Computed values

Task: estimate the RPBE//rev-vdW-DF2 result for the reaction Ti(NH2)F4* → Ti(NH)F4* + H* on N/Ti-terminated TiN(100) (remark: this method puts whole depositions too far uphill).
Answer: ΔE_rxn (species adsorbed separately) 0.79 eV

Task: estimate the rev-vdW-DF2//r2SCAN+rVV10 result for the reaction Hf(NMe2)4 → Hf(NMe2)3* + NMe2* (Hf(NMe2)4 = tetrakis(dimethylamido)hafnium) on bare molybdenum(110) (in-plane cell area 1.12 nm²) (remark: not checked against measurements).
Answer: ΔE_rxn (separated reactants → adsorbed products) -3.38 eV

Q: What does rev-vdW-DF2 give for the reaction HI* + Br* → HBr* + I* on W(110) (remark: not checked against measurements)?
A: The ΔE_rxn (species adsorbed separately) is 0.10 eV.

Task: estimate the rev-vdW-DF2 result for cyclo[C(CH(CH₂)(CH₃))CHCC(CH₃)(O)CHCH](ads) + O(ads) → cyclo[C(CH(CH₂)₂)CHCC(CH₃)(O)CHCH](ads) + OH(ads) on Ru(10-15) (remark: not checked against measurements).
Answer: ΔE_rxn (species adsorbed separately) 0.42 eV